crystal & space group & functional & result \\
\hline
NbAs (niobium arsenide) & P-6m2 & r2SCAN+rVV10 & energy of formation -0.81 eV per atom \\
CaCo3Cu5 & Amm2 & DFT-r2SCAN & volume 13.4 Å³ per atom \\